According to LDA, 2H-SnS2 (P-3m1) has a V/N of 21.9 A^3/atom.